Simulation summary

[r²SCAN+rVV10] Ca2Hg5In (Amm2): volume = 24.1 Å³/atom